First-principles data

a bilayer of MoSSe (Se-Mo-S from the bottom) on MoSSe (S-Mo-Se from the bottom) midway between AbA BcB and AbA CaC stacking (at -4% biaxial strain, sites lettered from the bottom, anions in capitals) was studied in optB86b-vdW (remark: not checked against measurements; sensitive to the choice of valence shells), where its ΔE relative to AbA BcB stacking equals 11.83 meV per unit cell and its spacing of the atomic planes bounding the van der Waals gap equals 3.396 Å.

Within r2SCAN+rVV10, a bilayer of H-WSTe (S-W-Te from the bottom) on H-WSTe (Te-W-S from the bottom) with its upper layer shifted 5/12 of the cell's long diagonal from AbA AbA stacking (sites lettered from the bottom, anions in capitals, AbA BcB is at 1/3) (remark: not checked against measurements) is found to have a ΔE relative to AbA BcB stacking of 9.87 meV per unit cell, a spacing of the atomic planes bounding the van der Waals gap of 3.089 Å and an electrostatic potential offset between vacuum plateaus (top minus bottom) of -49.9 mV.